Simulation summary

## TiSnO4 [No. 65]
SevenNet-0 (machine-learned potential) results
volume: 11.7 A^3/atom

## Sr2AlTaO6 [No. 123]
r²SCAN results
volume: 12.1 A^3/atom

## MnGe [No. 198]
SevenNet-l3i5 (machine-learned potential) results
volume: 13.5 A^3/atom

## W3Ag [No. 65]
r²SCAN+rVV10 results
volume: 15.9 A^3/atom